DFT results

compound  case  method  remark  minimum Ru-Ti distance between adsorbate Ru and surface Ti [Å]  minimum C-Ti distance between adsorbate C and surface Ti [Å]  minimum H-Ti distance between adsorbate H and surface Ti [Å]  largest change in Ru-C bond length on adsorption [Å]  largest change in carbon-carbon bond length on adsorption [Å]  largest change in C-H bond length on adsorption [Å]
Ru(EtCp)2 adsorbed on bare TiN(111), ending in Ti  adsorbed without dissociation, 0.68/nm²  r2SCAN+rVV10  the program warned about an electronic state; partly dissociated, with a bond stretched by over 18%; may include a change of the slab's magnetic state; the slab's magnetism is unchecked; the slab's magnetism is probably much exaggerated; at best metastable, as a reacted form is lower in r2SCAN+rVV10  2.24  2.13  2.03  2.412  0.125  0.047